First-principles data

crystal	symmetry	method	CIE 1976 lightness	CIELAB a* (+ red, − green)	CIELAB yellow-blue coordinate b*	CIELAB chroma C*
Y2Pd4CuP3	P-4m2	r2SCAN meta-GGA	73	3	5	6